When sulfur substituting for oxygen (S_{O}) in cubic perovskite strontium ferrate(IV) (1 out of 24) is calculated with r2SCAN-L, the density of states within about 0.4 eV of the Fermi energy is 0.268 states/eV per atom, the spin polarization near E_F is -33.75 %, the total spin moment per cell is 28.2 μ_B and the maximum local spin moment is 2.929 μ_B.